First-principles data

Q: What does r2SCAN give for Ti on Si's site next to a vacancy of C in 4H-SiC (P63mc) (in its lowest form at each charge) (remark: not checked against measurements)?
A: The lowest eigenvalue of the elastic dipole tensor in charge state +1, with the Fermi level at the VBM (positive for lattice expansion) is -2.0 eV, the second-largest principal value of the elastic dipole tensor Pij at q = +1 with the Fermi level at the valence band edge (positive sign for expansion) is -0.8 eV and the largest elastic dipole eigenvalue at charge +1, Fermi energy at the valence-band maximum (positive if the lattice expands) is 7.7 eV.

Task: estimate the r2SCAN with half a core hole result for an O atom (of a hydroxyl; neighbours Ga at 1.90 Å (which has 4 O), Ga at 1.95 Å (5 O); H at 1.002 Å; 1.0 Å from the defect) at interstitial H (charge +1; as a hydroxyl; nearest metals Ga at 2.2 Å, Ga at 2.4 Å, Ga at 2.5 Å, In at 2.9 Å and Ga at 3.3 Å) in a-In-Ga-O (cation ratio In:Ga = 1:2) (1 eV broadening, energies calibrated against the measured ZnO peak) (remark: such values missed their lab check; a learned potential made the glass).
Answer: oxygen K-edge XAS onset (0.25 Mb cross-section threshold) 533.81 eV, center of gravity of the O K-edge absorption from 528 to 548 eV 540.63 eV, position of the 1st of 2 absorption peaks at the O K edge 537.9 eV and O K-edge photoabsorption peak location (no. 2 of 2) 540.8 eV

Q: What does r2SCAN+rVV10 give for the band of the Si-Cl stretch of Cl bonded to Si (one mode per cell) at the reacting site after the step SiHCl3(g) → SiHCl2* + Cl* (at the two atoms of one dimer (bare Si and bare Si)) on Cl/Si(001)-(2×1) (fully covered apart from the reacting sites) (lateral cell size 2.4 nm²) (remark: the product may have lower forms)?
A: The mean internuclear distance r of the bonds taking part in the stretch is 2.063 Å and the Cartesian spring constant between the bonded atoms along the internuclear axis is 14.3 eV/Å².

Task: estimate the rev-vdW-DF2 result for CHOH on CO/Mo(110) at a precoverage of 7.1 CO/nm² (simulation cell of 1.12 nm² in the surface plane).
Answer: net QTAIM charge on the adsorbate -0.59 e, work-function difference between the surface with and without the adsorbate -0.40 eV and highest-frequency harmonic mode of the adsorbate 3477 cm-1

Task: estimate the HSE06 on r2SCAN+rVV10 geometries result for Pca2₁ ZrO2 with 6.25% Ba on cation sites, compensated by vacancies on 3.12% of O sites (film orientation (001), biaxial strain +2%, one Zr30Ba2O62 SQS, switching path: uniform, via Pbcm, oxygen through the cation planes).
Answer: calculated band gap (at the transition state) 4.77 eV

Task: estimate the r2SCAN+rVV10 result for the tetragonal (P42/nmc) phase of Hf0.5Zr0.5O2 doped with Tm on 12.5% of cation sites, with 3.12% of the O sites vacant for charge compensation (no applied stress, one SQS realization with cell contents Hf14Zr14Tm4O62).
Answer: volume per cation site 33.44 Å³

Q: What does r2SCAN molecular dynamics give for one impact of a neutral 15 eV Ar atom on clean W(110) dosed with 14.2 F atoms per nm² (normally incident, straight-line path 1.68 Å from one F at a height of 1.6 Å above the top and 1.37 Å from a second F at a height of 1.3 Å above the top, Ts = 0 K, depth positive into the host from its highest atom, negative above) (remark: one trajectory, not a mean)?
A: The kinetic energy of the projectile at t = 1.3 fs is 15.01 eV, the kinetic energy of the projectile at t = 8.9 fs is 14.86 eV, the kinetic energy of the projectile at t = 16.6 fs is 13.76 eV, the kinetic energy of the projectile at t = 26.2 fs is 8.69 eV, the kinetic energy of the projectile at t = 40.2 fs is 2.69 eV and the kinetic energy of the projectile at t = 57.2 fs is 0.23 eV.

Task: estimate the PBEsol on rescaled r2SCAN geometries (VASP) result for B on In's site at the coherent twin boundary on (111) in InP (F-43m) (a rotation twin, charge 0, relative to its site in the bulk) (remark: not checked against measurements; a relaxation didn't converge).
Answer: site energy at 1.3 Å from the fault center toward the anion face (hexagonal stacking) 0.046 eV and E_seg (cubic stacking, 2.1 Å from the fault midplane toward the cation face) -0.024 eV

Q: What does transition-state theory with Eckart tunneling on r2SCAN-D4//ωB97X-D3(BJ) give for Sb(N(CH3)2)3 + Si2H6 → SbH(N(CH3)2)2 + CH3N(CH3)SiH2SiH3 (gas phase) (remark: not checked against measurements)?
A: The log10 k at 100 °C (high-pressure limit, k in cm³ molecule⁻¹ s⁻¹) is -22.5, the log10 k at 200 °C (high-pressure limit, k in cm³ molecule⁻¹ s⁻¹) is -21.0, the log10 k at 300 °C (high-pressure limit, k in cm³ molecule⁻¹ s⁻¹) is -20.0 and the log10 k at 400 °C (high-pressure limit, k in cm³ molecule⁻¹ s⁻¹) is -19.3.

Task: estimate the HSE06-D3(BJ)//r2SCAN+rVV10 result for the reaction InI2* + F* + HI(g) → InI3* + HF(g) at a top In atom (originally bonded to 3 O and 3 F) on fluorinated bixbyite In2O3(111), with 3.4 F per nm² (1.78 nm² cell) (remark: not checked against measurements; a state may be metastable).
Answer: ligand-uptake reaction energy -0.72 eV

Q: What does harmonic transition-state theory on rev-vdW-DF2 give for the reaction Ru(cymene)(tmm)* → Ru(CH2C(CH)CH2)(cymene)* + H* on Ru(0001) precovered with 7.5 O per nm² (1.59 nm² cell, cymene: p-cymene, tmm: trimethylenemethane) (remark: this method missed its lab check on clean surfaces' barriers; may be too fast, as any rise to the separated fragments isn't counted)?
A: The lg(k_fwd/s⁻¹) at 200 °C is 8.7, the lg(k_fwd/s⁻¹) at 300 °C is 9.4 and the lg(k_fwd/s⁻¹) at 400 °C is 10.0.

Q: What does r2SCAN give for a vacancy on the oxygen sublattice adjacent to a carbon-on-aluminum substitution (VO–CAl) in corundum (Al2O3) (spin-polarized, total moment 2 μB at charge state -1 and 1 μB at charge state -2) (remark: the same atoms are lower as another defect; it has rearranged away from the named sites; such barriers missed their lab check, and real ones can be far lower)?
A: The classical thermal barrier for electron capture from the 1D configuration-coordinate model, starting charge state -1 is 0.33 eV, the Marcus barrier for conduction-band electron capture by the -1 charge state is 0.34 eV and the ΔEb for h⁺ capture (Marcus), initial charge state -2 is 0.62 eV.